Calculated properties

r2SCAN+U predicts that SrEuNbVO$_6$ [P1] has a magnetization M of 0.00 μB per atom.

r²SCAN predicts that AgZn2WO6 [P21/c] has a magnetization M of 0.00 μB per atom.

r²SCAN gives Na$_2$Cr$_2$PaS$_6$ [C2/m] a magnetization M of 0.64 μB per atom.

r2SCAN+U predicts that Cs$_2$Mn(SeO$_4$)$_2$·6H$_2$O [P2$_1$/c] has a magnetization M of 0.16 μB per atom.

r²SCAN gives YCoGe [P4/nmm] a magnetization M of 0.00 μB per atom.

r²SCAN gives La6PtSn2 [P-62m] a magnetization M of 0.00 μB per atom.

r2SCAN+U+rVV10 predicts that AgMn$_3$I$_8$ [C2/m] has a magnetization M of 1.17 μB per atom.

r²SCAN predicts that intermetallic NbVPt₄ [Pmmm] has a magnetization M of 0.00 μB per atom.

r²SCAN gives MnTi$_3$S$_6$ [P$\bar{3}$1c] a magnetization M of 0.32 μB per atom.

r²SCAN gives Sc2Fe9Ga8 [R-3m] a magnetization M of 0.00 μB per atom.

r2SCAN+rVV10 gives LiSr$_2$CeTe$_4$ [P2/m] a magnetization M of 0.00 μB per atom.

r²SCAN predicts that Ti$_3$Zn$_2$N [P4$_1$32] has a magnetization M of 0.38 μB per atom.